Calculated properties

r2SCAN meta-GGA run on 4H-carborundum (No. 186), complex formed by an O atom occupying a C lattice site and a Si-site vacancy, on the hexagonal site of C and the quasi-cubic site of Si, net spin 1 μB at charge -1 and 0 μB at charge -2 (remark: such energies were too low in their lab check) finished: vertical photoluminescence energy for electron capture at charge -1 = 0.28 eV, vertical electron photoionization energy of the defect in charge state -2 = 0.92 eV, vertical emission energy for recombination of a valence band hole with the defect in charge state -2 = 1.69 eV, vertical absorption energy for exciting a valence band electron to the defect at charge -1 = 2.33 eV
r²SCAN+rVV10 run on polar Pca2₁ phase of ZrO2 with 3.12 cat.% Y and 3.12 cat.% Nb, stress-free, one quasi-random Zr30YNbO64 cell, uniform polarization reversal with the polar and spacer layers swapping roles (remark: the band's highest image may be no saddle; another path to the same state is lower) finished: volume per cation at the transition state = 36.91 Å³, calculated E_gap (at the transition state) = 4.11 eV
DFT (PBEsol) run on Rh3Ir surface alloy on Rh(111), confined to the top layer (remark: the added element's arrangement is assumed) finished: work function = 5.40 eV
scalar-relativistic MP2 run on an isolated pair of neutral Ge and Cs atoms, lowest electronic state found, relative to the separate atoms (remark: not checked against measurements) finished: energy relative to the separated atoms at R = 0.7 Å = 847.5 eV, energy relative to the separated atoms at R = 0.8 Å = 514.3 eV, energy relative to the separated atoms at R = 0.9 Å = 318.0 eV, energy relative to the separated atoms at R = 1 Å = 204.2 eV, energy relative to the separated atoms at R = 1.1 Å = 136.0 eV, energy relative to the separated atoms at R = 1.2 Å = 92.83 eV
one-shot HSE06 on r²SCAN+rVV10 orbitals and geometries run on a free-standing (101) film of 5 cation layers cut from tetragonal (P42/nmc) ZrO2, indexed on a 3.6 × 3.6 × 5.2 Å cell, with 4 H2O taken up on each face per 45 Å² cell (remark: not checked against measurements) finished: ΔE vs. bulk m-phase (P21/c) and free H2O at 0 K = 46.9 meV per cation, energy of the parent bulk crystal relative to the bulk monoclinic (P21/c) phase = 96.6 meV per cation
r2SCAN meta-GGA run on amorphous form of InGaZnO4, Zn atom (bonded to 4 O; 3.29 Å from the defect) at an O vacancy holding one H (charge -1; as H on metal; the missing O was bonded to 1 In, 1 Ga and 1 Zn; nearest metals Ga at 1.8 Å, Zn at 2.1 Å, In at 2.6 Å, Zn at 2.7 Å and Zn at 3.3 Å) (remark: not checked against measurements; a learned potential made the glass; it may ionize in a larger cell; metals trap two of the electrons, and in HSE06 such forms are almost never as stable as charge +1; includes a lasting rearrangement of the glass; without the cell's charged background, about 0.2 eV higher per unit of positive charge; with the core hole its sign may differ) finished: initial-state Zn 1s core-level shift (CLS) from the mean Zn binding energy in the defect-free film = -0.05 eV, initial-state Zn 1s core-level shift (CLS) from the same atom's binding energy in the pristine structure = 0.43 eV
rev-vdW-DF2//r²SCAN+rVV10 run on bare Mo(110) slab, reaction MoCl5 → MoCl4* + Cl* at a full inhibitor layer of 1-hexyne (bound by BuCCH → C6H9* + ½ H2; 5.9 per nm²), 1.54 nm² cell (remark: not checked against measurements; a structure isn't fully relaxed; the top may be a constrained point on the way into the layer) finished: ETS − E(separated reactants) = 2.78 eV
r²SCAN ΔSCF on r²SCAN+rVV10 geometries run on Ir(111) (clean surface), O atom (bonded to H and C) of intact adsorbed HCOOH, coverage 0.98 per nm² (remark: not checked against measurements) finished: O 1s BE shift (adsorbate-free surface WF added, ref. O bound to H and C in HCOOH gas) = -1.96 eV, initial-state part of the O 1s shift (relative to O bonded to H and C in gaseous HCOOH, after adding the adsorbate-free surface's work function) = 1.31 eV, final-state (screening) part of the O 1s shift (relative to O bonded to H and C in gaseous HCOOH, after adding the adsorbate-free surface's work function) = -3.27 eV
LAK on r²SCAN geometries run on In-Ga-Zn oxide (amorphous, 4:2:3 metal atomic ratio), O atom (neighbours Zn at 2.05 Å (which has 4 O), In at 2.14 Å (5 O), In at 2.17 Å (6 O), In at 2.27 Å (5 O); 2.54 Å from the defect) at an O vacancy (charge 0; the missing O was bonded to 3 In and 1 Zn; nearest metals In at 1.7 Å, In at 2.1 Å, Zn at 2.4 Å, In at 2.7 Å and Zn at 3.1 Å) (remark: such values missed their lab check; a learned potential made the glass; it may ionize in a larger cell) finished: ¹⁷O NMR quadrupolar coupling parameter C_Q = -2.15 MHz, asymmetry parameter η of the electric field gradient tensor = 0.85
harmonic transition-state theory on r²SCAN+rVV10//rev-vdW-DF2 run on surface reaction Si3H8(ads) + F(ads) → SiH3SiH2SiH2(ads) + HF(ads) on Si-terminated C49 TiSi2(021) (a < c < b setting) (remark: the same calculation in rev-vdW-DF2 missed its lab check on barriers; the surface itself rearranges; a lower path, on which other bonds change too, may exist; a much lower path may exist) finished: log10 of the backward rate constant in site⁻¹ s⁻¹ at 300 °C and unit coverages = -1.1
PBE0-D3(BJ) on r²SCAN+rVV10 geometries run on amorphous MgAl2O4 network, reaction Al-O + H2O → Al-OH + H-O of one molecule with one Al-O bond, at one 1.91 Å bond picked as typical, with the attacked Al bonded to 6 O, and the leaving O to 3 Al and 1 Mg at angles of 91°, 95° and 166° to the bond (remark: the same calculation in r2SCAN+rVV10 missed its lab check on reaction energies; a learned potential made the glass; other bonds change too; the search is unsure in glasses with a metal) finished: E(product) − E(empty glass) − E(free molecule) = -0.12 eV
transition-state theory on r²SCAN+rVV10 run on porous OSG (SiCOH) with CH3/Si = 2/3 (Si27C18O45H54 cell), one H2O molecule, at one cell's bottleneck, centred 2.62 Å from the nearest atom of the undisturbed glass, closest contact H to H 2.50 Å (remark: this method missed its lab check on average over such films; the glass is a bond-switching model; one of the path's saddles is unconfirmed, so the barrier may be too low; uncertain by an order of magnitude or more; a real film may be far more permeable) finished: log₁₀ gas permeability in mol·m/(m²·s·Pa), that cell, dilute limit, 200 °C = -11.0, log₁₀ gas permeability in mol·m/(m²·s·Pa), that cell, dilute limit, 400 °C = -11.5